At the HSE06 ΔSCF on r2SCAN geometries level, Al on B's site next to B on N's site in h-BN (P63/mmc) (at the measured lattice, charge -2, atom: B with 3 B at 1.60 to 1.79 Å and 1 Al at 1.88 Å, part of the defect) (remark: such values missed their lab check, which had only other elements) shows a change in boron 1s binding energy from its perfect-crystal value of -7.93 eV.